First-principles data

| crystal | symmetry | functional | energy to sulfide it with H2S [eV per H₂S] |
|---|---|---|---|
| NaRe2O6 | P4/mmm | r2SCAN | -0.75 |